[PET-OMat-S (machine-learned potential)] WN (P3m1), neutral W vacancy, 36-atom cell, N-rich: E_f = 1.9 eV
[PBE] trigonal NbMoCN (P3m1, #156): lowest zone-centre optic mode frequency (negative when imaginary) = 193.7 1/cm
[r²SCAN+D3(BJ)] Hg (Im-3m), (001) surface, 9.4 Å film: VBM depth below vacuum = 5.2 eV
[PBEsol] orthorhombic TiCoSi (Pnma, #62): formation enthalpy = -0.9 eV atom⁻¹
[MACE-MPA-0 (machine-learned potential)] A-type La2O3 (11-20), 9.8 Å thick layer: specific surface energy = 1.0 J m-2
[WC] L12 Pt3Mn (111) (Pm-3m, #221), 4.5 Å thick layer (remark: doubtful): near-Fermi-level density of states (DOS, window half-width ≈ 0.2 eV) = 1.132 states/eV per atom, spin polarization around the Fermi energy = -0.62 %
[PBE] face-centered cubic Au: near-Fermi-level density of states (DOS, window half-width ≈ 0.2 eV) = 0.292 states/eV per atom, mean Fermi velocity ⟨vF⟩ = 13.27 10⁵ m/s
[PBEsol] tetragonal AgCuIn4 (100) (I422, #97), 10.2 Å thick layer: mean nearest-neighbour distance = 2.717 Å, film thickness (nucleus to nucleus) = 8.773 Å, shortest interatomic contact = 2.671 Å